Crystal; Space group; System; Theory; Remark; Result
Hg₂MgTe₃(010); Cc, No. 9; MgHgTe₂ termination above Hg₂Te₂; r2SCAN+rVV10; -; surface energy per unit area 0.36 J/m^2
BaCaSn₃(110); Cmce, No. 64; Sn termination above Sn; r2SCAN meta-GGA; -; Δz of surface Sn (positive away from the slab center) -0.14 Å
C₆H₄CsNO₃; P2₁/c, No. 14; V(C) defect, position 4e, fractional coordinates 0.49, 0.0, 0.66, with the crystal's decomposition phases as atomic reservoirs; r2SCAN+rVV10 with HSE06 band edges; -; formation energy ΔE_f with the Fermi level at the center of the bandgap 0.46 eV
V0.25Cr0.75B2; P6/mmm; random alloy; r2SCAN meta-GGA; -; formation enthalpy -0.45 eV/atom
Al₄Ir₃Mn(001); Pmmm, No. 47; IrAl termination above MnAl; r2SCAN meta-GGA; -; work function Φ 4.62 eV
InGaZnO4; P2/m; F on O's site next to N on O's site, an ordered alloy; r2SCAN meta-GGA; the host may rearrange around N_O(+2); binding energy (energy released on pairing) for F(O)• + N(O)•• ⇌ (F(O)–N(O))••• -0.67 eV
As₃W₂; C2/m, No. 12; one arsenic and one tungsten atom with their lattice sites swapped, charge: 0; r2SCAN meta-GGA; -; ΔE for site exchange of a nearby atom pair 4.30 eV
HfZrO4; Pc; Sc on Hf's site next to W on Hf's site, an ordered alloy; PBE0; "some electrons of Sc_Hf–W_Hf(-4) may be the host's own; some electrons of Sc_Hf–W_Hf(-5) may be the host's own"; (4-/5-) CTL above the VBM 5.90 eV
β-N₄Si₃; P6₃/m, No. 176; (Hf(Si)–Al(Si)) defect complex; PBE0; "some electrons of Al_Si–Hf_Si(-3) may be the host's own; some electrons of Hf_Si(-2) may be the host's own"; binding energy (energy released on pairing) for Al(Si)′ + Hf(Si)′′ ⇌ (Al(Si)–Hf(Si))′′′ -0.83 eV
CuGePS(10-11); R3m, No. 160; Cu termination above P; r2SCAN meta-GGA; -; work function Φ 5.59 eV
As₃NSn₂Zn₂; C2, No. 5; Al(Sn) defect, atomic chemical potentials pinned by the products of host decomposition; r2SCAN with HSE06 band edges; -; formation energy ΔE_f with the Fermi level at the center of the bandgap 2.27 eV
Ti2Te3; P21/m; -; r2SCAN+rVV10; -; cell volume per atom 25.6 Å³ per atom